Simulation summary

| formula | symmetry | system | theory | work function [eV] |
|---|---|---|---|---|
| SmAuGe (samarium gold germanide) | P6$_3$mc, no. 186 | (10-12) slab, top layer Ge, then Au and 2 Sm | DFT (r2SCAN) | 3.94 |
| Ba-Pt-Zn compound Ba$_2$PtZn$_3$ | Fmmm, no. 69 | (010) slab, top layer BaPtZn, then BaZn$_2$ | DFT (r2SCAN) | 2.76 |
| Cr$_2$VTe$_4$ (chromium vanadium telluride) | C2/m, no. 12 | (100) slab, top layer a half layer of V, then Te | DFT (r2SCAN) | 3.91 |
| CrNb4S8 | P63/mmc | (0001) surface, ending in half a plane of Cr over 4 S | DFT (r2SCAN) | 4.53 |
| L12 trititanium aluminide | - | (110) slab, top layer TiAl, then 2 Ti | DFT (r2SCAN) | 3.78 |
| TaNb2Mo3 | P4/mmm | (001) surface, ending in Nb over Mo and Nb | DFT (r2SCAN) | 3.79 |
| Sr-Ag-Bi compound SrAgBi | P6$_3$/mmc, no. 194 | (0001) slab, top layer a half layer of Sr, then AgBi | r²SCAN+rVV10 | 1.76 |
| ScPdSi (scandium palladium silicide) | Pnma, no. 62 | (001) slab, top layer Sc, then Si | DFT (r2SCAN) | 3.34 |
| Ba$_6$Ru$_3$O$_{14}$ (barium ruthenium oxide) | P3, no. 143 | (0001) slab, top layer O, then 3 Ba | DFT (r2SCAN) | 2.49 |
| InNb$_2$O$_6$ (indium niobium oxide) | C2/m, no. 12 | (20-3) slab, top layer InO$_2$ (out of InO$_4$), then O | DFT (r2SCAN) | 4.61 |
| Ba$_4$InO (barium indium oxide) | Cmcm, no. 63 | (010) slab, top layer a half layer of Ba, then Ba | r²SCAN+rVV10 | 2.25 |
| Pd$_5$B$_2$ (palladium boride) | C2/c, no. 15 | (100) slab, top layer Pd, then B | DFT (r2SCAN) | 4.14 |